First-principles data

compound	symmetry	theory	remark	result
PbMg<sub>2</sub>GeAs<sub>4</sub>	I-4	WC	-	c<sub>33</sub> 64.76 GPa; c<sub>44</sub> 29.45 GPa; Poisson's ratio ν<sub>H</sub> in the Hill approximation 0.318; aggregate compressional wave velocity V<sub>P</sub> 4.047 km s⁻¹; polycrystalline transverse sound velocity 2.090 km s⁻¹; θ<sub>D</sub> from elastic constants 231.4 K
VZr<sub>3</sub>C<sub>2</sub>N<sub>2</sub>	R-3m	DFT-PBEsol	not the ground state; doubtful	c<sub>33</sub> 470.8 GPa; c<sub>44</sub> 195.2 GPa; Poisson's ratio ν<sub>H</sub> in the Hill approximation 0.224; aggregate compressional wave velocity V<sub>P</sub> 8.498 km s⁻¹; polycrystalline transverse sound velocity 5.069 km s⁻¹; θ<sub>D</sub> from elastic constants 742.2 K
ordered W<sub>0.5</sub>Mo<sub>0.5</sub>Rh<sub>3</sub>	P-6m2	DFT-PBEsol	-	c<sub>33</sub> 578.1 GPa; c<sub>44</sub> 137.8 GPa; Poisson's ratio ν<sub>H</sub> in the Hill approximation 0.285; aggregate compressional wave velocity V<sub>P</sub> 6.231 km s⁻¹; polycrystalline transverse sound velocity 3.415 km s⁻¹; θ<sub>D</sub> from elastic constants 472.3 K
CuZrGe	P6<sub>3</sub>/mmc	DFT-PBEsol	-	c<sub>33</sub> 145.5 GPa; c<sub>44</sub> 96.82 GPa; direction-averaged Drude plasma frequency 3.922 eV; Drude plasma frequency for light polarized in the basal plane 3.274 eV; c-axis Drude plasma frequency 4.971 eV; ρ<sub>0λ</sub> averaged over transport directions 16.16 10⁻¹⁶ Ω m²
NbTaSi<sub>2</sub>As<sub>2</sub>	P4mm	DFT-PBEsol	-	c<sub>33</sub> 343.6 GPa; c<sub>44</sub> 82.75 GPa; direction-averaged Drude plasma frequency 2.241 eV; Drude plasma frequency for light polarized in the basal plane 2.165 eV; c-axis Drude plasma frequency 2.386 eV; ρ<sub>0λ</sub> averaged over transport directions 43.05 10⁻¹⁶ Ω m²
BaMgNF	P4/nmm	DFT-PBEsol	-	c<sub>33</sub> 123.6 GPa; c<sub>44</sub> 5.85 GPa; Poisson's ratio ν<sub>H</sub> in the Hill approximation 0.346
Al<sub>2</sub>ZnPtY	I4mm	DFT-PBEsol	-	c<sub>33</sub> 158.8 GPa; c<sub>44</sub> 46.50 GPa; direction-averaged Drude plasma frequency 5.355 eV; Drude plasma frequency for light polarized in the basal plane 5.558 eV; c-axis Drude plasma frequency 4.925 eV; ρ<sub>0λ</sub> averaged over transport directions 11.54 10⁻¹⁶ Ω m²
PtZrBa	P4/nmm	DFT-PBEsol	-	c<sub>33</sub> 69.81 GPa; c<sub>44</sub> 14.36 GPa; direction-averaged Drude plasma frequency 3.758 eV; Drude plasma frequency for light polarized in the basal plane 4.036 eV; c-axis Drude plasma frequency 3.128 eV; ρ<sub>0λ</sub> averaged over transport directions 15.00 10⁻¹⁶ Ω m²
SnPd<sub>5</sub>	R32	DFT-PBEsol	-	c<sub>33</sub> 291.8 GPa; c<sub>44</sub> 40.51 GPa; Poisson's ratio ν<sub>H</sub> in the Hill approximation 0.374; aggregate compressional wave velocity V<sub>P</sub> 4.673 km s⁻¹; polycrystalline transverse sound velocity 2.098 km s⁻¹; θ<sub>D</sub> from elastic constants 283.8 K
Os<sub>2</sub>BaO<sub>6</sub>	P-31m	DFT-HSE06	-	c<sub>33</sub> 98.48 GPa; c<sub>44</sub> 32.51 GPa; Poisson's ratio ν<sub>H</sub> in the Hill approximation 0.396; aggregate compressional wave velocity V<sub>P</sub> 4.210 km s⁻¹; polycrystalline transverse sound velocity 1.745 km s⁻¹; θ<sub>D</sub> from elastic constants 238.2 K
PtCo<sub>3</sub>Si<sub>4</sub>	R3	DFT-PBEsol	-	c<sub>33</sub> 380.3 GPa; c<sub>44</sub> 82.24 GPa; Poisson's ratio ν<sub>H</sub> in the Hill approximation 0.334; aggregate compressional wave velocity V<sub>P</sub> 6.315 km s⁻¹; polycrystalline transverse sound velocity 3.155 km s⁻¹; θ<sub>D</sub> from elastic constants 467.4 K
Ge3C	P3m1	GFN1-xTB (tight binding)	-	c<sub>33</sub> 208.4 GPa; c<sub>44</sub> 34.13 GPa; Poisson's ratio ν<sub>H</sub> in the Hill approximation 0.351; estimated Vickers hardness (empirical correlation) 4.721 GPa; aggregate compressional wave velocity V<sub>P</sub> 5.151 km s⁻¹; polycrystalline transverse sound velocity 2.465 km s⁻¹